First-principles data

Task: estimate the DFT (PBEsol) result for a neutral Vac_{Nb} center (site 3 of 4) in TaNb7N5 in Amm2 (26-atom simulation cell, with respect to the elemental phases).
Answer: formation energy 2.37 eV

Q: What does DFT (PBEsol) give for a neutral Ta_{Na} center in NaLiTa2S4 in P-3m1 (72-atom simulation cell, with respect to the elemental phases)?
A: The formation energy is 4.10 eV.

Task: estimate the HSE06 hybrid DFT result for a neutral P_{i} center in Hf4Bi2AsP in P-3m1 (32-atom simulation cell, with respect to the elemental phases) (remark: doubtful: it includes the strain energy of another functional's geometry).
Answer: formation energy 2.84 eV

Task: estimate the HSE06 hybrid DFT result for a neutral Si vacancy (next to 4 Hf, 4 Si and 1 Ti) in HfTiNbSi6 in Cm (36-atom cell, from the pure elements) (remark: doubtful: it includes the strain energy of another functional's geometry).
Answer: formation energy 1.78 eV